Computed values

| formula | symmetry | system | method | remark | result |
|---|---|---|---|---|---|
| the third transition state in the aqueous cleavage of the Si-O bond of Si(OSiH3)2F-OSiH3 (a cluster model of SiO2) by NH2OH (by its O) | - | 3 further explicit waters, etchant at 1 mol/L, associative path; at this point: Si-O breaks | B3LYP-D4/C-PCM | - | Si–O distance to the leaving group 2.319 Å; magnitude of the imaginary vibrational frequency 124 cm⁻¹ |
| 4H-carborundum | - | Al(Si)–Cl(C), 4H polytype, charge -2, on the C site with 4 Si at 1.88 to 1.90 Å and the Si site with 4 C at 1.88 to 1.89 Å, atom: Al with 3 C at 1.92 to 1.93 Å and 1 Cl at 2.23 Å, part of the defect | PBEsol ΔSCF on r²SCAN geometries | such values missed their lab check, which had only other elements | Al 2p core-level binding energy shift relative to substitutional Al on the Si site in charge state -1 0.60 eV |
| monoclinic zirconium(IV) oxide | - | N(O)–Y(Zr), charge +3, spin 1/2, on the O site with 3 Zr at a mean 2.09 Å, about C1 symmetry, nucleus: Zr with 7 O at 2.02 to 2.35 Å, 3.15 Å from the atom with the most spin | PBEsol on HSE06 geometries | the isotropic part is numerically unsure by about 3 MHz; the isotropic part lacks core polarization | isotropic component of the ⁹¹Zr hyperfine tensor -17.0 MHz |
| In-Ga-Zn oxide (amorphous, 2:3:1 metal atomic ratio) | - | O atom (bonded to 3 Ga at 1.83 to 1.94 Å), defect-free, quenched sample 4 | r²SCAN with semicore states | such values missed their lab check; a learned potential made the glass | ¹⁷O quadrupole coupling constant (C_Q) 5.67 MHz |
| the gas-phase ion-pair formation e⁻ + Te(NH2)(NHtBu) → Te(NHtBu)⁺ + NH2⁻ + e⁻ | - | - | B2GP-PLYP-D3(BJ)//ωB97X-D3(BJ) | not checked against measurements; a ground state's spin is unsure | thermochemical onset at 0 K 8.96 eV |
| amorphous phase of WO3 | - | reaction W-O + H2S → W-SH + H-O of one molecule with one W-O bond, at one 1.94 Å bond picked for a low transition state, with the attacked W bonded to 5 O, and the leaving O to 2 W at an angle of 105° to the bond, in the product | r²SCAN+rVV10 | a learned potential made the glass; other bonds change too; its cells are open ones, with large voids; the attacked bond doesn't fully break | partial charge of the attacked tungsten from Bader analysis 2.88 e; Bader charge q(O) of the leaving atom -1.23 e; partial charge (Bader) on the molecule's S -0.34 e; Bader charge on the transferred H atom 0.65 e |
| In-Ga-Zn oxide (amorphous, 1:1:2 metal atomic ratio) | - | O atom (bonded to 2 Ga and 1 Zn; 2.77 Å from the defect) at an O vacancy (charge 0; the missing O was bonded to 2 Ga and 1 Zn; nearest metals Ga at 1.5 Å, Ga at 1.7 Å, Zn at 2.0 Å, Zn at 3.5 Å and Ga at 3.6 Å) | DFT-r2SCAN | such values missed their lab check; a learned potential made the glass | ¹⁷O quadrupole coupling constant (C_Q) 4.91 MHz; EFG asymmetry parameter η 0.23 |
| α-cristobalite SiO2(101) with 4.9 single silanols per nm² | - | band of the C-O stretch of O bonded to C and Hf (mixed with the Hf-O stretch of O bonded to C and Hf; one mode per cell) at the reacting site after the step O-HfCl3* + tBuOH → O-HfCl2(OtBu)* + HCl (earlier: HfCl4 binds at O-H and loses Cl as HCl), 1.6 nm² cell | r²SCAN+rVV10 | not checked against measurements; the product may have lower forms | surface-normal component of the infrared intensity per cell 82 km/mol |
| hydroxylated α-Al2O3(0001), with 15.3 bridging OH per nm² | - | C atom (in C2H5Al; bonded to 2 H and Al) of the adsorbed product of the step O-AlMe2* + O → O-AlMe(CH2)* + OH (earlier: AlMe3 monomer binds at O-H and loses Me as CH4), coverage 0.73 per nm² | r²SCAN ΔSCF on r²SCAN+rVV10 geometries | not checked against measurements; the product may have lower forms; about the mean of a spin-split line | initial-state shift ΔE_init(C 1s) relative to C bonded to 3 H and Al in a free AlMe3 molecule -0.38 eV |
| perovskite BaTiO3 with 1 Zn for Ba in 8 formula units | - | stress-free, space group P4mm, pseudocubic axes a ≤ b ≤ c, single domain at 0 K and fixed strain | DFT-PBEsol | the same calculation in r2SCAN+rVV10 missed its lab check; the cell is polar, so this may be a frozen ferroelectric's response | directionally averaged static relative permittivity εr 123; static dielectric constant along a 174; static dielectric constant along b 174; static permittivity εc 19.3 |
| polar orthorhombic (Pca21) ZrO2 with N on 3.12% of the anion sites and compensating vacancies on 1.56% of the O sites | - | (111) film at 0% biaxial strain, Zr32O61N2 cell, uniform polarization reversal through the tetragonal structure | r²SCAN+rVV10 | - | mean anion displacement between the two polarization states, relative to the cations 0.532 Å; mean effective charge of an anion over its switching displacement -1.98 e |
| the gas-phase protolysis Si(CH3)3(N(CH3)2) + PH3 → CH3N(CH3)Si(CH3)2PH2 + CH4 | - | - | transition-state theory with Eckart tunneling on PW6B95-D3(BJ)//ωB97X-D3(BJ) | the same calculation in ωB97M-V missed its lab check on rates | decadic logarithm of the reaction rate constant in cm³ per molecule per second at 100 °C in the high-pressure limit -50.4; decadic logarithm of the reaction rate constant in cm³ per molecule per second at 200 °C in the high-pressure limit -42.8; decadic logarithm of the reaction rate constant in cm³ per molecule per second at 300 °C in the high-pressure limit -37.8; decadic logarithm of the reaction rate constant in cm³ per molecule per second at 400 °C in the high-pressure limit -34.2 |
| Ge(100)-(2×1) with 0.5 ML OH and 0.5 ML H, one of each per dimer, every OH on the same side of the dimer row | - | reaction O-H* + SiH2Cl2 → O-SiH2Cl* + HCl (first ligand exchange), 1.28 nm² cell | ωB97M-V//r²SCAN+rVV10 | not checked against measurements | adsorption energy before reaction, E(adsorbed) − E(separated) -0.67 eV; energy of the separated products relative to the separated reactants -0.37 eV; reaction energy ΔE, separated reactants → separated products, at the most favorable site found -0.53 eV; reaction energy to the adsorbed product state, referenced to the separated reactants, before desorption -0.80 eV; E_des (product) 0.44 eV |
| molybdenum | Im-3m | ordered alloy with Sn substituting for 1 of 16 Mo atoms, neutral Mo15Sn cell of symmetry Pm-3m | DFT-PBEsol | - | average cell edge a reduced to the host unit cell 3.148 Å |
| RuAl/Hf0.5Zr0.5O2/RuAl capacitor (polar Pca2_1 (001) film, (110) electrodes, short-circuited) | - | 8 cation planes thick, ordered alloy, CsCl-type RuAl strained to fit the film, abrupt single-domain model, polarization counted from cubic fluorite, with 1 O removed for each outermost cation at its top interface, polarized toward the top interface | PBEsol with a finer k-mesh on r²SCAN+rVV10 geometries | not checked against measurements; includes any change in the interface's reconstruction | uncorrected reaction energy for oxygen loss from the stoichiometric interface, referred to O2 at 0 K 3.95 eV per O removed |
| a 5-atom Pd cluster on Ir(111) | - | unreacted with the surface | DFT-PBEsol | the same calculation in r2SCAN+rVV10 missed its lab check | relative energy of the upright or heaped isomer with respect to the flat-lying isomer 1.20 eV |
| Si(100)-(2×1), with one NH2 and one H on each dimer, and every NH2 on the same side of the row | - | C atom (in C2H4; bonded to 2 H and C, and to Si of the surface; one of 2 alike) of reacted C2H4 (inserted into a surface Si-Si bond), coverage 0.85 per nm² | PBEsol ΔSCF on r²SCAN+rVV10 geometries | other products may be lower | C 1s BE (vs. E_vac of the adsorbate-free surface, one-point calibration to experiment) 288.40 eV |
| wurtzite gallium mononitride | P6_3mc | Al(Ga)–Zn(Ga), charge -1, atom: Al with 4 N at 1.85 to 1.91 Å, part of the defect | DFT-r2SCAN | - | ground-state q_Bader(Al) 2.41 e |
| hydroxylated monoclinic HfO2(-111), with 2.3 terminal OH and 2.3 bridging OH per nm² | - | surface Hf atom (bonded to 7 O; 1.5 Å below the adsorbate-free surface's top heavy atom) beside reacted Ta(NtBu)(NEt2)3 (turned into C16H40N4Ta (with H from the slab, on O)), coverage 0.57 per nm² | r²SCAN ΔSCF on r²SCAN+rVV10 geometries | its lab check passed, but had no case like this; other products may be lower; less sure for a transition metal in a compound | Hf 4f7/2 core-level shift with respect to the substrate line -0.21 eV; Hf 4f7/2 BE shift from the substrate line (initial-state part only) -0.25 eV; final-state relaxation term in BE(Hf 4f7/2) − BE(substrate Hf 4f7/2) 0.04 eV |
| thermal ALD HfSi (substrate: HfSi(210) with b < c < a, termination: Si, pulse order: HfCl4, Si3H8) | - | doses: 10 Pa for 2 s then 100 Pa for 10 s, with 5 s purges | a mean-field microkinetic model on r²SCAN+rVV10//rev-vdW-DF2 (worse than guessing on published processes) | this model missed its lab check; no growth of HfSi; that may be false, as this functional puts deposition too far uphill | net growth per cycle (GPC) of Hf at 400 °C 0.00 atoms/nm²; net growth per cycle (GPC) of Si at 400 °C 0.00 atoms/nm² |
| cubic yttrium sesquioxide | - | Bi(Y), on the Y site with 6 O neighbours at a mean 2.28 Å, net spin 1 μB at charge -1 and 0 μB at charge -2, in a metastable form at charge -2 | DFT-HSE06 | one charge is never the lowest (negative U); such values missed their lab check | Franck–Condon shift dFC in charge state -1, from the geometry of charge state -2 1.26 eV; Huang–Rhys factor S for relaxation in charge state -1 from the geometry of charge state -2 76; effective phonon frequency ħΩ for charge state -1 in the -1/-2 configuration coordinate diagram 13 meV; Franck–Condon shift dFC in charge state -2, from the geometry of charge state -1 1.30 eV; Huang–Rhys factor S for relaxation in charge state -2 from the geometry of charge state -1 69; effective phonon frequency ħΩ for charge state -2 in the -1/-2 configuration coordinate diagram 15 meV |
| a free-standing (101) film of 6 cation layers cut from tetragonal (P42/nmc) Hf0.5Zr0.5O2 | - | indexed on a 3.6 × 3.6 × 5.2 Å cell, Hf and Zr in alternate planes, with 2 H2O taken up on each face, doped with 1 Ge for Hf per 45 Å² cell, dopants in the second cation layer at the face with the higher vacuum level before doping | r²SCAN on r²SCAN+rVV10 geometries | the same calculation in r2SCAN+rVV10 missed its lab check | Ge segregation energy relative to the film center, negative when favorable -0.281 eV per Ge |
| In-Ga-Zn oxide (amorphous, 3:2:1 metal atomic ratio) | - | O atom (bonded to 3 In; 2.94 Å from the defect) at an O vacancy holding one H (charge +1; as H on metal; the missing O was bonded to 2 In, 1 Ga and 1 Zn; nearest metals Ga at 1.8 Å, Zn at 2.1 Å, In at 2.2 Å, In at 2.5 Å and In at 3.4 Å) | DFT-r2SCAN | not checked against measurements; a learned potential made the glass; without the cell's charged background, about 0.2 eV higher per unit of positive charge; with the core hole its sign may differ | initial-state O 1s binding energy relative to the average for oxygen in the defect-free film -0.01 eV; initial-state O 1s core-level binding energy shift relative to the same atom in the defect-free structure 0.11 eV |
| amorphous Ga-Zn oxide (Ga:Zn = 2:1) | - | H atom (of a hydroxyl; nearest O at 1.053 and 1.44 Å; its O has Ga at 1.85 Å (which has 4 O), Ga at 1.87 Å (4 O)) at interstitial H (charge +1; as a hydroxyl; nearest metals Ga at 2.2 Å, Ga at 2.4 Å, Ga at 2.6 Å, Ga at 3.1 Å and Zn at 3.3 Å) | HSE06 on r²SCAN geometries | such values missed their lab check, which had only other elements; a learned potential made the glass | ²H QCC (C_Q) 0.105 MHz; EFG asymmetry parameter η 0.19 |
| In2O3 (amorphous) | - | O atom (bonded to 4 In; 3.10 Å from the defect) at an O vacancy (charge +2; the missing O was bonded to 3 In; nearest metals In at 2.2 Å, In at 2.3 Å, In at 2.4 Å, In at 3.1 Å and In at 3.2 Å) | LAK on r²SCAN geometries | such values missed their lab check; a learned potential made the glass | ¹⁷O quadrupole coupling constant (C_Q) -2.29 MHz |
| amorphous InGaZnO4 | - | O atom (of those within 4 Å) whose 1s level changes most at an O vacancy holding one H (charge -1; with two electrons trapped on metals) | LAK on r²SCAN geometries | such values missed their lab check; a learned potential made the glass; most sites may ionize in a larger cell; some sites aren't minima in HSE06; some sites include a lasting rearrangement of the glass; most sites are probably less stable than at charge +1 | average absolute ¹⁷O quadrupole coupling constant C_Q for the 9 sites where O is bonded to 2 In and 1 Ga 4.07 MHz; mean ¹⁷O abs(C_Q), 7 sites bonded to 2 In, 1 Ga and 1 Zn 2.72 MHz; average absolute ¹⁷O quadrupole coupling constant C_Q for the 4 sites where O is bonded to 2 In and 2 Zn 3.08 MHz; mean ¹⁷O abs(C_Q), 7 sites bonded to 1 In, 1 Ga and 1 Zn 4.70 MHz; mean ¹⁷O abs(C_Q), 5 sites bonded to 1 In, 1 Ga and 2 Zn 2.36 MHz; average absolute ¹⁷O quadrupole coupling constant C_Q for the 6 sites where O is bonded to 1 In and 3 Zn 2.88 MHz |
| reaction TiCpCl3* → Ti(cyclo[CCHCHCHCH])Cl3* + H* on Al-terminated γ-TiAl(110) precovered with 6.6 H per nm² | - | 1.37 nm² cell | RPBE//rev-vdW-DF2 | the layer has a lower arrangement that the search missed; counts from the reactant's rearranged layer; the top may be too high, as its layer is in a higher form than the reactant's; it binds differently on the clean surface | transition-state energy relative to that on the clean surface, both referenced to the gas phase -0.58 eV |
| monoclinic gallium sesquioxide | - | As(Ga), charge +1, spin 1/2, on the Ga site with 4 O at a mean 1.84 Å, about Cs symmetry, nucleus: Ga with 6 O at 1.93 to 2.07 Å, 3.35 Å from the atom with the most spin, mean of 2 alike | DFT-HSE06 | this charge is never the stable one | nuclear quadrupole coupling constant (NQCC) of gallium-69 11.2 MHz; EFG asymmetry parameter η 0.56; N↑ − N↓ in the atom's Voronoi cell 0.004 electrons; s-projected spin magnetization within the atom's PAW sphere 0.002 electrons; PAW-sphere p spin population of the atom 0.002 electrons; integrated d spin density inside the atomic PAW sphere 0.001 electrons |
| the reaction Rh(CH2CHCHCH2)(Cp)* → Rh(CH2CHCHCH2)* + (Cp)* on Rh(211) precovered with 7.9 NH per nm² | - | 1.78 nm² cell | harmonic transition-state theory on RPBE//rev-vdW-DF2 | may be too fast, as any rise to the separated fragments isn't counted; the reactant is unbound in this method, so this means little | log10 of the forward rate coefficient in s⁻¹ at 200 °C -9.0; log10 of the forward rate coefficient in s⁻¹ at 300 °C -5.4; log10 of the forward rate coefficient in s⁻¹ at 400 °C -2.8 |
| aqueous cleavage of the Si-O bond of Si(CH3)2-O in the ring Si(CH3)2O(SiH2O)3 (a cluster model of a low-k organosilicate) by water (helped by H3PO4) | - | 3 further explicit waters, etchant at 1 mol/L, direct path with no adduct | r²SCAN-D4/SMD//B3LYP-D4 | this method missed its lab check | free energy of the pre-reaction complex with respect to the isolated reactants at 25 °C 19.7 kJ mol⁻¹; Gibbs energy at 25 °C of the activated complex (forming Si···O, breaking Si···O, transfer of 2 H) minus that of the isolated reactants 104.6 kJ mol⁻¹; ΔG of the product complex vs. separated reactants (25 °C) 25.3 kJ mol⁻¹ |
| AlHCl2* → AlHCl* + Cl* step on a η2-CuAl(001) slab with Al/Cu termination, Miller indices referred to axes b < c < a | - | - | harmonic transition-state theory on r²SCAN+rVV10//rev-vdW-DF2 | the same calculation in rev-vdW-DF2 missed its lab check on barriers | log10 of the forward rate coefficient in s⁻¹ at 200 °C 7.3; log10 of the forward rate coefficient in s⁻¹ at 300 °C 8.3; log10 of the forward rate coefficient in s⁻¹ at 400 °C 9.0; log10 of the reverse rate constant in s⁻¹ at 300 °C, per site at unit coverages 8.9; base-10 logarithm of the reactive sticking coefficient at 300 °C 0.0 |
| rhombohedral yttrium oxide fluoride | - | Se(O) | DD-RSH-CAM | a charge may not be stable; the carriers may be the host's own | 0–0 transition energy for hole capture starting from charge state -1 7.22 eV; lattice reorganization energy λ (h⁺ capture, initial q = -1) 1.24 eV; average phonon energy for hole capture in charge state -1 59 meV; HR factor S, lower limit (h⁺ capture, charge state -1) 21.1; crossing-point barrier for nonradiative multiphonon hole capture by the center in charge state -1 7.19 eV; emission peak energy for radiative hole capture in charge state -1 5.98 eV |